DFT results

[PET-MAD-S 1.6 (machine-learned potential)] monoclinic ordered Ga0.75Al0.25N (Cm, monoclinic), ε_biax = +1% in the (100) plane: volume = 11.3 Å³/atom
[WC] rock-salt VH (Fm-3m) (remark: without LO-TO splitting): highest zone-center phonon frequency = 1029 cm-1